{"compound": "FeSb2", "space_group": "Pnnm", "system": "(001) surface, 4.7 Å film", "method": "r2SCAN meta-GGA", "vacuum work function [eV]": 4.12}
{"compound": "Th2S2SeH2", "system": "Bi substituting for Se in a sheet, 1 in 4", "method": "GGA-PBEsol", "vacuum work function [eV]": 6.55}
{"compound": "Al2 Ga3 Y1", "space_group": "P-3m1", "system": "(11-20) surface plane, film 11.3 angstroms in thickness", "method": "r2SCAN meta-GGA", "vacuum work function [eV]": 4.10}
{"compound": "Ag2 Ca1 Ga1 S4", "space_group": "I-42m", "system": "(100) surface plane, film 13.6 angstroms in thickness", "method": "GGA-PBEsol", "vacuum work function [eV]": 6.16}
{"compound": "TiAg4", "space_group": "I4/m", "system": "(100) surface, 16.1 Å film", "method": "HSE06 hybrid DFT", "vacuum work function [eV]": 4.25}
{"compound": "MgYPd4Sn2", "space_group": "R-3m", "system": "(10-10) surface, 6.7 Å film", "method": "GGA-PBEsol", "vacuum work function [eV]": 3.88}
{"compound": "C1 Mg2 Ni4", "space_group": "I4_1/amd", "system": "(001) surface plane, film 16.8 angstroms in thickness", "method": "GGA-PBEsol", "vacuum work function [eV]": 4.05}
{"compound": "Sc2 Zn1 Zr1", "space_group": "P4/mmm", "system": "(110) surface plane, film 4.5 angstroms in thickness", "method": "HISS", "vacuum work function [eV]": 3.39}
{"compound": "Au5 Cu1", "space_group": "Cmmm", "system": "(100) surface plane, film 9.8 angstroms in thickness", "method": "HSE06 hybrid DFT", "vacuum work function [eV]": 4.83}
{"compound": "Fe5 Ni1 Pd1 Pt3", "space_group": "P4mm", "system": "(110) surface plane, film 7.5 angstroms in thickness", "method": "r2SCAN meta-GGA", "vacuum work function [eV]": 4.74}
{"compound": "La2Au4Ag3", "space_group": "Fmmm", "system": "(001) surface, 7.2 Å film", "method": "HSE06 hybrid DFT", "remark": "doubtful", "vacuum work function [eV]": 3.68}
{"compound": "Bi1 In1 O2", "system": "(10-10)-oriented slab, with a thickness of about 9 Å, orientation given in the ordered crystal's own axes", "method": "HISS+SOC", "vacuum work function [eV]": 4.34}